DFT results

r²SCAN+rVV10 gives a gain peak (mostly the antisymmetric deformation of CH3 bonded to Ga) in the infrared difference spectrum (after less before, reacting groups only, field normal to the surface, 20 cm-1 line width) of the step O-H* + GaMe3 → O-GaMe2* + CH4 on α-cristobalite SiO₂(101) with a single-silanol density of 4.9 nm⁻² (cell area 1.6 nm²) (remark: such values missed their lab check in r2SCAN+rVV10; the product may have lower forms) a harmonic wavenumber of 1449 cm⁻¹.
rev-vdW-DF2 gives the band of the bend of SiH bonded to three Si (2 modes per cell) at the reacting site after the step Si-H* + HfCp(NMe2)3 → Si-Hf(C5H5)(NMe2)2* + HNMe2 on Si(100)-(2×1), with one H on each dimer atom (1.2 nm² cell) (remark: the product may have lower forms) an intensity-weighted harmonic frequency ΣI_iω_i/ΣI_i of 606 cm⁻¹.
RPBE at r²SCAN's lattice predicts that Si on C's site next to interstitial O in 4H-SiC in P63mc (4H polytype, charge 0, C1 symmetry, local vibrational mode: the 2nd highest of 3 found about its light atoms, an asymmetric Si-Si-Si stretch, in a phonon gap) (remark: its lab check passed, but had no case like this; the structure changed as it relaxed) has a harmonic wavenumber of 685 cm⁻¹.
HSE06 at r²SCAN's lattice gives a N interstitial paired with a Si substitutional on Hf (Nᵢ–Si(Hf)) in monoclinic HfO₂ (charge +1, C1 symmetry, local vibrational mode: the 2nd highest of 4, mainly a stretch of O-Si) (remark: its lab check passed, but had no case like this) a harmonic wavenumber of 982 cm⁻¹.
PBEsol at r²SCAN's lattice gives a C substitutional on Si paired with a C substitutional on N (CSi–CN) in beta-Si₃N₄ (charge +1, C1 symmetry, local vibrational mode: the highest of 4, in a phonon gap) (remark: its lab check passed, but had no case like this; the structure may be metastable in r2SCAN) a vibrational wavenumber in the harmonic approximation using a cell with 84 sites and a single k point of 805 cm⁻¹.
r²SCAN+rVV10 predicts that the band of the O-H stretch of OH bonded to two Al (one mode per cell) at the reacting site after the step O-H* + SiH3(NSi2H6) → O-SiH3* + disilazane on hydroxylated α-Al₂O₃(0001) with a bridging OH density of 15.3 nm⁻² (cell area 1.4 nm²) (remark: such values missed their lab check in r2SCAN+rVV10; the product may have lower forms) has a harmonic wavenumber of 3776 cm⁻¹, an anharmonic frequency (Morse estimate) of 3573 cm⁻¹ and a harmonic band position after H → D exchange of 2749 cm⁻¹.
HSE06 at r²SCAN's lattice predicts that a H interstitial paired with a Ga substitutional on Hf (Hᵢ–Ga(Hf)) in ordered Hf₀.₅Zr₀.₅O₂ in Pc (polar orthorhombic phase, Hf and Zr in alternate (001) planes, charge 0, C1 symmetry, local vibrational mode: the highest of 2, mainly a stretch of O-H) has a harmonic wavenumber of 3562 cm⁻¹.
PBEsol gives the band of the torsion of OH2 bonded to Zr (3 modes per cell) on hydroxylated monoclinic ZrO2(-111), with 2.3 terminal OH, 2.3 bridging OH and 2.3 H2O per nm² (1.3 nm² cell) (remark: such values missed their lab check in r2SCAN+rVV10) an intensity-weighted harmonic frequency ΣI_iω_i/ΣI_i of 526 cm⁻¹.